First-principles data

Ca2GeO4 [P-3m1], (11-20) surface by DFT (r2SCAN) -> surface energy 1.04 J m⁻²
thallium platinum sulfide TlPt₂S₃ [P3̄m1] by Boltzmann equation in r²SCAN -> wave-like tunneling fraction of the lattice thermal conductivity at 300 K calculated with r2SCAN 6.64 %, κ_ph anisotropy ratio (max/min, 300 K, r2SCAN-BTE) 8.77, lowest principal lattice thermal conductivity at 300 K from the phonon Boltzmann equation with r2SCAN force constants 0.36 W/mK, average frequency-normalised phonon broadening at 300 K at the r2SCAN level 1.6 %, directionally averaged lattice thermal conductivity κ_L at 300 K from the r2SCAN phonon BTE 2.19 W/mK
lanthanum titanium oxide La₃Ti₄O₁₂ [Amm2] by r²SCAN+rVV10 -> net spin moment 0.00 μB/atom
Ti₄VBi₂ intermetallic [I4/mcm] by DFT (r2SCAN) -> elastic shear modulus 42 GPa, tensile modulus 105 GPa
AgCdInSe3 [Cm] by r²SCAN+rVV10 -> elastic shear modulus 12 GPa, tensile modulus 35 GPa
HoCo₄Ni intermetallic [P6̄m2] by r²SCAN+DMFT at 600 K with a fixed double counting (remark: 4f levels left out) -> daylight transmittance of a 10 nm film of the metal from dynamical mean-field theory 24 %, E_g from paramagnetic DMFT optics 0.0 eV, DMFT optical spectral weight below 0.5 eV relative to band theory 85 %, absorption coefficient at a wavelength of 5000 nm from dynamical mean-field theory 38.6 per μm, DMFT reflectance at 5000 nm 89 %, share of incident solar energy absorbed by a flat surface in DMFT 34.1 %
Th₂AsTe [R3̄m], spin-orbit: if heavy by the Boltzmann equation for a metal (r²SCAN, scaled by Ziman's formula, with PBEsol's spin-orbit correction) -> phonon-limited resistivity at 77 K from the Ziman formula (r2SCAN, including any spin-orbit correction) 7.81 μΩ cm
scandium oxysulfide [P6₃/mmc] by AMSET without the carriers' screening of phonons (r²SCAN's bands fitted to HSE06's, with spin-orbit coupling) -> polar optical phonon (POP) fraction of intrinsic electron scattering at 600 K 100 %, AMSET peak σS² along the most favourable axis divided by σS² along the least favourable axis at equal n-type doping and 600 K 1.7, AMSET power factor at 600 K and optimal electron doping along the most favourable axis 6.4 μW/(cm K²), electron conductivity σ_n at 600 K (10¹⁹ electrons/cm³, AMSET) 18 S/cm, AMSET-calculated mobility at 600 K for an electron concentration of 10¹⁹ cm⁻³ 11 cm2/V·s